Simulation summary

Crystal; System; Method; Remark; Perpendicular kinetic energy E⊥ of SiF(NH2)2 at 10.3 fs [eV]; Perpendicular kinetic energy E⊥ of SiF(NH2)2 at 20.78 fs [eV]; Perpendicular kinetic energy E⊥ of SiF(NH2)2 at 32.55 fs [eV]; Perpendicular kinetic energy E⊥ of SiF(NH2)2 at 47.55 fs [eV]; Perpendicular kinetic energy E⊥ of SiF(NH2)2 at 65.55 fs [eV]; Perpendicular kinetic energy E⊥ of SiF(NH2)2 at 91.05 fs [eV]
NH2/NH-terminated a-Si3N4, reconstructed, then dosed with HF at 5.2 nm⁻²; recoil ejection of SiF(NH2)2 from the surface, SiF(NH2)2 launched as a whole with 11.61 eV along the outward normal, its Si having 1 bond to surface N and lying 1.87 Å below the outermost atom, 1.16 nm² surface cell, T = 0 K, single trajectory; r²SCAN molecular dynamics; a learned potential made the glass; 10.10; 7.94; 5.87; 3.84; 2.26; 1.35